First-principles data

PET-OMat-S (machine-learned potential) run on In4BSc3N8 (P3m1) finished: V/N = 14.4 Å^3/atom
PET-MAD-S 1.6+D3(BJ) (machine-learned potential) run on In3GaAlSb5 (Cm), uniaxial [100] strain of +1% finished: V/N = 32.2 Å^3/atom
GGA-PBE run on MgCd3Zn2S6 (P3m1), under biaxial strain of -1% in the (0001) plane finished: V/N = 23.3 Å^3/atom
GGA-PBE run on TiNbN2 (P3m1) finished: V/N = 12.7 Å^3/atom
MACE-MPA-0 (machine-learned potential) run on CuCdO2 (P3m1) finished: V/N = 14.2 Å^3/atom
GGA-PBE run on Ba2ZrTiO6 (Fm-3m) finished: V/N = 14.2 Å^3/atom
EAM (force field) run on Co3NiFe4 (Im-3m), -1.5% uniaxial strain along [001] finished: V/N = 11.4 Å^3/atom
GGA-PBE run on VPt2Ni (P21/m) finished: V/N = 13.8 Å^3/atom
PET-MAD-S 1.6 (machine-learned potential) run on Na5LiSe6 (P-62m) finished: V/N = 25.0 Å^3/atom
GGA-PBEsol run on WReO6 (P4/mmm), under an applied pressure of 12 GPa finished: V/N = 13.0 Å^3/atom
GGA-PBEsol run on WMoO6 (P21), +1% biaxial strain in the (001) plane finished: V/N = 14.0 Å^3/atom
PET-OMat-S (machine-learned potential) run on Cu6FeGeS8 (F-43m) finished: V/N = 18.0 Å^3/atom